Computed values

Within HSE06 hybrid DFT, K3NaSn2O6 [C2/m] is found to have an E_form of -1.65 eV/atom.